We ran Stillinger-Weber (force field) on Cd10Hg2SeSTe10 (P1) and found that its arithmetic mean of the Voigt and Reuss shear moduli is 20.57 GPa, its VRH-averaged elastic modulus E is 53.50 GPa, its largest normal-mode wavenumber at the simulation cell's Brillouin-zone center is 329.3 1/cm and its alloy formation enthalpy from the Cm parent compounds Cd5HgSeTe5 and Cd5HgSTe5 is -0.197 meV per atom.